Formula & Case & Method & Remark & Bader charge on core-ionised O, counting the hole's positive charge [e] \\
\hline
SiO2(101) (α-cristobalite, single SiOH: 4.9 nm⁻²) & surface O atom (bonded to H and Si, and to Hf of the adsorbate; 0.1 Å above the adsorbate-free surface's top heavy atom) beside the adsorbed product of the step O-Hf(C5H5)(NMe2)2* + H → O-Hf(C5H5)(NMe2)* + HNMe2 (earlier: HfCp(NMe2)3 binds at O-H and loses NMe2 as HNMe2), coverage 0.61 per nm² & r2SCAN on r2SCAN+rVV10 geometries & the product may have lower forms; less sure, as electrons probably drifted into a level that the hole pulls down & -0.99 \\